Simulation summary

beta-Ga₂O₃ in C2/m, no. 12, pair made of carbon substituting for oxygen and carbon substituting for oxygen (C_O–C_O), charge -1, spin 1/2, on the O site with 3 Ga at a mean 1.87 Å and the O site with 3 Ga at a mean 1.87 Å, about C2h symmetry, nucleus: O with 3 Ga at 1.83 to 1.96 Å, 3.18 Å from the atom with the most spin, mean of 4 alike; r2SCAN on HSE06 geometries; ¹⁷O quadrupolar coupling constant CQ 4.87 MHz; atomic spin population (Voronoi partitioning) 0.006 electrons
adsorbed SiOC(CH₃)(CHC(CH₃)(O)) on CoSi(100) with Co/Si termination; rev-vdW-DF2 (remark: some starts fell apart, so it may be short-lived); sum of net atomic Bader charges over the adsorbate -0.64 e; work function change upon adsorption at one adsorbate per 1.17 nm² -0.44 eV; highest-frequency harmonic mode of the adsorbate 3066 cm^-1
amorphous HfO2 with 6.7 OH per nm², HfI4 adsorbed on a full inhibitor layer of butylphosphonic acid (bound by BuPO3H2 + OH* → PC4H10O3* + H2O; 3.3 per nm²), 1.19 nm² cell; r2SCAN+rVV10 (remark: one patch of a glass that a learned potential made); shortest distance from the molecule's I to an inhibitor's H 3.09 Å; height of the precursor Hf atom above the topmost heavy atom of the undisturbed layer 2.0 Å; Q_Bader(adsorbate) 0.06 e
gas-phase reaction LaCp2(hmds) → LaCp2 + hmds, hmds: bis(trimethylsilyl)amido; ωB97M(2)//PBE0-D3(BJ) (remark: not checked against measurements); reaction enthalpy for bond cleavage at 298 K 473.6 kJ mol⁻¹
gaseous TeI4, name: tellurium tetraiodide; ωB97M-V//ωB97X-D3(BJ); I 5p contribution to the orbital from which the electron is removed in vertical ionisation 87 %; Te 5s contribution to the orbital from which the electron is removed in vertical ionisation 6 %; Te 5p contribution to the orbital from which the electron is removed in vertical ionisation 5 %; root-mean-square radius of the orbital emptied on vertical ionisation 3.0 Å
Hf₀.₅Zr₀.₅O₂ (orthorhombic, (100) orientation) on SiO₂ (amorphous), O atom (bonded to 2 Hf at 2.05 to 2.13 Å and 1 Zr at 2.13 Å; 2.7 Å from the defect's centre; 5.6 Å into the orthorhombic Hf0.5Zr0.5O2 from the interface) at an O vacancy (charge 0; 3.0 Å into the orthorhombic Hf0.5Zr0.5O2 from the interface) in a stack; HSE06 ΔSCF (remark: atoms' shifts narrowly missed their lab check; one small model of the interface; the alloy is an ordered stand-in); core-level O 1s binding-energy shift (relative to the mean line inside the orthorhombic Hf0.5Zr0.5O2 without the defect) -0.10 eV
a C dangling bond (backed by three Si, a C adatom over a second-layer C) with added H near the interface of SiO2 on the polar faces of 4H-SiC (model 2), 0.4 Å into the amorphous SiO2 from interface 1, the Si face, (0001), of 4H-SiC against SiO2; r2SCAN (remark: one site in one model; a lower structure may be missing; the same calculation in HSE06 missed its lab check); Eb(H) at constant q = 0 (vs. free H atom, Eb > 0 means bound) 4.61 eV; H binding energy relative to the gas-phase atom (positive when bound, EF midway between the VBM and CBM of 4H-SiC) 3.86 eV; H binding energy relative to the gas-phase atom (positive when bound, electron chemical potential at the 4H-SiC CBM) 4.61 eV
Mn at the Σ11 (113)[1-10] symmetric tilt grain boundary in fcc Rh, substituting for Rh, 8.35 solute atoms per nm²; LDA + Landauer transport (remark: the same calculation in r2SCAN missed its lab check on pure metals' clean boundaries; what a magnetic solute adds depends strongly on the functional; may not be converged); spin-up specific resistance 0.529 fΩ m²; specific resistance, ↓ spin channel only 1.23 fΩ m²
gas-phase reaction MoO2Br2 + Si(OH)(CH3)(OSiH3)2 → MoO(OSi(CH3)(OSiH3)2)(OH)Br2, second reactant: a molecular model of a silanol beside a methyl; surface modeled: a low-k organosilicate; transition-state theory with Eckart tunneling on r2SCAN-D4//ωB97X-D3(BJ) (remark: not checked against measurements); log10 k_HPL at 100 °C (k in cm³/molecule/s) -23.9; log10 k_HPL at 200 °C (k in cm³/molecule/s) -22.6; log10 k_HPL at 300 °C (k in cm³/molecule/s) -21.8; log10 k_HPL at 400 °C (k in cm³/molecule/s) -21.1
α-cristobalite SiO2(101) with 4.9 single silanols per nm², etch step (*O)2ZrF2 + HF(g) → (*O)ZrF3···*OH (HF adding across the Zr-O back bond; once the site has reacted with 1 HF; Zr in place of the reacting Si atom; the site also has a dative bond to *OH), 1.63 nm² cell; transition-state theory on rev-vdW-DF2//r2SCAN+rVV10 (remark: r2SCAN+rVV10 missed its lab check on barriers); log10 of the rate per vacant site in s⁻¹ for barrier crossing from the gas phase, 1 Torr and 600 °C 4.8; base-10 logarithm of the forward rate constant in s⁻¹ at 25 °C, with the adsorbed state as the initial state 10.5; base-10 logarithm of the forward rate constant in s⁻¹ at 250 °C, with the adsorbed state as the initial state 11.7; base-10 logarithm of the forward rate constant in s⁻¹ at 600 °C, with the adsorbed state as the initial state 12.3
ZnInGaO₄ in R3m, no. 160, sulfur substituting for oxygen (S_O), orientational average, 1×10²⁰ cm⁻³ neutral defects on Ga1Zn3-coordinated oxygen sites of the ordered structure; HSE06 (partly with r2SCAN force constants) + T-matrix and Boltzmann transport (remark: the same calculation in r2SCAN missed its lab check; the real, disordered material conducts heat much less well); κph at room temperature for a 20 nm phonon-boundary scattering length 5.28 W/mK; κph at room temperature for a 100 nm phonon-boundary scattering length 9.04 W/mK; κph at room temperature for a 1000 nm phonon-boundary scattering length 15.3 W/mK
the gas-phase reaction Mo(thd)3 + H2 → MoH(thd)2 + Hthd, thd: 2,2,6,6-tetramethyl-3,5-heptanedionato; r2SCAN-D4//PBE0-D3(BJ) (remark: not checked against measurements); reaction enthalpy at 298 K 208.4 kJ mol⁻¹